Task: estimate the r2SCAN result for Ca2Cu2AsP (P-6m2, #187).
Answer: bulk over shear modulus 1.43, longitudinal sound speed 5.66 km/s, transverse sound speed 3.40 km/s, mean sound speed 3.76 km/s, Debye temperature 419 K and minimum lattice thermal conductivity 0.97 W/(m K)

Task: estimate the r²SCAN+rVV10 result for AgC4NH3I (P-1, #2).
Answer: bulk over shear modulus 3.36, longitudinal sound speed 2.44 km/s, transverse sound speed 1.13 km/s, mean sound speed 1.27 km/s, Debye temperature 157 K and minimum lattice thermal conductivity 0.45 W/(m K)

Q: What does r2SCAN give for TlBiP2S6 (P21, #4)?
A: The bulk over shear modulus is 1.87, the longitudinal sound speed is 2.63 km/s, the transverse sound speed is 1.47 km/s, the mean sound speed is 1.64 km/s, the Debye temperature is 167 K and the minimum lattice thermal conductivity is 0.36 W/(m K).

Task: estimate the r2SCAN result for AuNbS2 (P63/mmc).
Answer: bulk over shear modulus 2.32, longitudinal sound speed 4.82 km/s, transverse sound speed 2.52 km/s, mean sound speed 2.82 km/s, Debye temperature 315 K and minimum lattice thermal conductivity 0.78 W/(m K)

Task: estimate the r2SCAN result for YRuP (P-62m, #189) (remark: metallic, and in good metals electrons carry most of the heat).
Answer: bulk over shear modulus 1.81, longitudinal sound speed 6.09 km/s, transverse sound speed 3.44 km/s, mean sound speed 3.83 km/s, Debye temperature 443 K and minimum lattice thermal conductivity 1.1 W/(m K)

Q: What does r2SCAN give for Pt4GaAl3 (R3) (remark: metallic, and in good metals electrons carry most of the heat)?
A: The bulk over shear modulus is 2.61, the longitudinal sound speed is 4.81 km/s, the transverse sound speed is 2.42 km/s, the mean sound speed is 2.72 km/s, the Debye temperature is 331 K and the minimum lattice thermal conductivity is 0.90 W/(m K).

Q: What does r²SCAN+U give for Ni4GeVO8 (I-4m2)?
A: The bulk over shear modulus is 2.57, the longitudinal sound speed is 7.34 km/s, the transverse sound speed is 3.71 km/s, the mean sound speed is 4.16 km/s, the Debye temperature is 574 K and the minimum lattice thermal conductivity is 1.8 W/(m K).

Q: What does r2SCAN give for Fe4NiGe2 (R-3m, #166) (remark: metallic, and in good metals electrons carry most of the heat)?
A: The bulk over shear modulus is 2.52, the longitudinal sound speed is 5.30 km/s, the transverse sound speed is 2.70 km/s, the mean sound speed is 3.02 km/s, the Debye temperature is 391 K and the minimum lattice thermal conductivity is 1.1 W/(m K).

Task: estimate the r2SCAN result for tetragonal perovskite TiSnO3 (P4mm, #99).
Answer: bulk over shear modulus 1.83, longitudinal sound speed 4.90 km/s, transverse sound speed 2.75 km/s, mean sound speed 3.06 km/s, Debye temperature 385 K and minimum lattice thermal conductivity 1.0 W/(m K)

Q: What does r2SCAN give for Ca3MnNb3N8 (R-3m, #166) (remark: metallic, and in good metals electrons carry most of the heat)?
A: The bulk over shear modulus is 1.41, the longitudinal sound speed is 8.39 km/s, the transverse sound speed is 5.06 km/s, the mean sound speed is 5.60 km/s, the Debye temperature is 721 K and the minimum lattice thermal conductivity is 1.9 W/(m K).

Q: What does r²SCAN+rVV10 give for Ba6Ge2NF (P21/c, #14)?
A: The bulk over shear modulus is 1.86, the longitudinal sound speed is 3.38 km/s, the transverse sound speed is 1.89 km/s, the mean sound speed is 2.11 km/s, the Debye temperature is 198 K and the minimum lattice thermal conductivity is 0.40 W/(m K).

Q: What does r2SCAN give for Sc2RhPtGa4 (Amm2, #38) (remark: metallic, and in good metals electrons carry most of the heat)?
A: The bulk over shear modulus is 2.67, the longitudinal sound speed is 4.79 km/s, the transverse sound speed is 2.39 km/s, the mean sound speed is 2.69 km/s, the Debye temperature is 313 K and the minimum lattice thermal conductivity is 0.82 W/(m K).

Task: estimate the r²SCAN+rVV10 result for InSbSe3 (Pnma, #62).
Answer: bulk over shear modulus 2.11, longitudinal sound speed 2.91 km/s, transverse sound speed 1.57 km/s, mean sound speed 1.75 km/s, Debye temperature 174 K and minimum lattice thermal conductivity 0.37 W/(m K)

Q: What does r2SCAN give for C-type YbDS?
A: The bulk over shear modulus is 2.34, the longitudinal sound speed is 6.32 km/s, the transverse sound speed is 3.30 km/s, the mean sound speed is 3.69 km/s, the Debye temperature is 472 K and the minimum lattice thermal conductivity is 1.3 W/(m K).

Task: estimate the r2SCAN result for CaAu2AlSi (I-4m2) (remark: metallic, and in good metals electrons carry most of the heat).
Answer: bulk over shear modulus 3.32, longitudinal sound speed 3.95 km/s, transverse sound speed 1.83 km/s, mean sound speed 2.06 km/s, Debye temperature 228 K and minimum lattice thermal conductivity 0.58 W/(m K)

Q: What does r2SCAN give for Ag2GaAl2 (R-3m, #166) (remark: metallic, and in good metals electrons carry most of the heat)?
A: The bulk over shear modulus is 2.26, the longitudinal sound speed is 4.66 km/s, the transverse sound speed is 2.46 km/s, the mean sound speed is 2.75 km/s, the Debye temperature is 321 K and the minimum lattice thermal conductivity is 0.82 W/(m K).